DFT results

Q: What does PBEsol give for the (100) surface of MgPt2Al (space group I4/mmm) (4.1 Å film) (remark: doubtful)?
A: The electronic density of states near the Fermi level (within about 0.2 eV) is 0.499 states/eV per atom.

Task: estimate the PBEsol result for Al2CuNi (space group Fm-3m, #225).
Answer: electronic density of states near the Fermi level (within about 0.2 eV) 0.223 states/eV per atom, average band velocity magnitude at EF 10.52 10⁵ m/s, Hill shear modulus 66.49 GPa, Hill-averaged Young's modulus 174.4 GPa, elastic constant C11 191.8 GPa and elastic constant C12 136.0 GPa

Q: What does HSE06 give for HfMgPt2Sr(100) surface (space group I-4m2, #119) (t_film = 8.7 Å)?
A: The electronic density of states near the Fermi level (within about 0.2 eV) is 0.594 states/eV per atom.

Q: What does AM05 give for the (110) surface of MgY2Au (space group P4/mmm) (12.9 Å film)?
A: The electronic density of states near the Fermi level (within about 0.2 eV) is 1.015 states/eV per atom.

Task: estimate the HSE06 result for CoNi3Pt2(010) surface (space group Cm, #8) (t_film = 7.9 Å).
Answer: electronic density of states near the Fermi level (within about 0.2 eV) 0.226 states/eV per atom, near-EF spin polarization -17.48 % and highest spin moment of any atom 2.330 μB

Q: What does r2SCAN give for the (11-20) surface of RuIr2Si2 (space group P-3m1) (11.9 Å film)?
A: The electronic density of states near the Fermi level (within about 0.2 eV) is 0.646 states/eV per atom.

Q: What does HISS give for CoFeNi3(110) surface (space group I4mm, #107) (t_film = 3.5 Å) (remark: doubtful: the cells may be in different spin or electronic states, so their differences needn't come from the stated change)?
A: The electronic density of states near the Fermi level (within about 0.2 eV) is 0.122 states/eV per atom, the near-EF spin polarization is 76.61 % and the highest spin moment of any atom is 3.402 μB.

Q: What does HSE06 give for CoGa5Ir6(001) surface (space group Immm, #71) (t_film = 12.7 Å)?
A: The electronic density of states near the Fermi level (within about 0.2 eV) is 0.253 states/eV per atom, the near-EF spin polarization is 2.96 % and the highest spin moment of any atom is 2.255 μB.